First-principles data

When Fe2IrPd3Ni2 (Pmmm) is calculated with MACE-MPA-0 (machine-learned potential), the lowest Γ-point phonon frequency excluding acoustic modes (imaginary reported as negative) is 93.70 cm-1.
We ran r²SCAN on WC-type NbN (P$\bar{6}$m2) (+1% uniaxial strain along [0001], other dimensions held) and found that its lowest Γ-point phonon frequency excluding acoustic modes (imaginary reported as negative) is 510.8 cm-1.